DFT results

Q: What does rev-vdW-DF2 give for S1 Se1 Te2 W2 in P3m1 (under an applied pressure of 1 GPa)?
A: The hole eff. mass (directional harmonic avg.) is 0.941 m_e.

Task: estimate the PET-OMat-S (machine-learned potential) result for ordered HgS₀.₅Se₀.₅ in P3m1.
Answer: volume per atom 28.9 Å3/atom

Q: What does HSEsol give for Cd2Zn2S3Te in P3m1?
A: The theoretical minimum direct band gap is 0.366 eV.

Task: estimate the PBE result for Nb1 O8 Ru3 in R3̄.
Answer: near-Fermi-level density of states (DOS, window half-width ≈ 0.4 eV) 0.684 states/eV per atom

Q: What does WC give for CoNi3SiGe3 in Pm (+6.75% shear strain between [100] and [010])?
A: The theoretical bandgap is 0.00 eV.

Q: What does SCAN give for NiAs-type PtSn in P63/mmc?
A: The near-Fermi-level density of states (DOS, window half-width ≈ 0.2 eV) is 0.336 states/eV per atom and the avg. Fermi velocity vF is 10.43 10⁵ m/s.

Task: estimate the LDA result for zinc-blende gallium antimonide in F4̄3m (uniaxially strained by -2.4% along [001]).
Answer: mass density 5.774 g cm⁻³, average nearest-neighbor distance 2.616 angstrom, shortest Ga–neighbor distance in the first coordination shell 2.616 angstrom, maximum first-shell bond length around gallium 2.616 angstrom and average lateral strain 0.795 %
Experimentally, unstrained GaSb (sphalerite, F-43m) has a density of 5.619 g/cm³.

Task: estimate the PBE+rVV10L result for VWN2 in Pmm2 (-2.4% uniaxial strain along [001], other dimensions held).
Answer: theoretical bandgap 0.00 eV

Task: estimate the PBE result for N3 Nb1 Ta2 in Pmm2 (uniaxially strained by +2% along [010]).
Answer: theoretical bandgap 0.00 eV

Q: What does PBE give for Ba2 O6 Sc1 Ta1 in P4/mmm ((001) biaxial strain, ε = -2.4%)?
A: The elastic strain energy is 19.21 meV per atom and the average in-plane stress (tensile positive) is -9.148 GPa.

Task: estimate the PBE result for As1 Li2 P1 Zn2 in R3m ((0001) biaxial strain, ε = +2.4%).
Answer: volume per atom 17.4 Å3/atom

Task: estimate the rev-vdW-DF2 result for Pd1 S6 Sb2 in C2/m.
Answer: formation energy -0.22 eV/atom

Task: estimate the MACE-MPA-0+D3(BJ) (machine-learned potential) result for Al6 Ga1 P7 in Cm.
Answer: formation energy -0.56 eV/atom

Task: estimate the PBEsol result for PbCP2H5I3 in Amm2.
Answer: theoretical bandgap 0.71 eV

Task: estimate the PBE+D3(BJ) result for Hf1 S1 Te1 in P3m1 (uniaxially strained by +2% along [112̄0]).
Answer: volume per atom 25.4 Å3/atom

Task: estimate the r2SCAN result for Bi1 Ge2 Sb1 Te5 in P3m1.
Answer: hole eff. mass (directional harmonic avg.) 0.075 m_e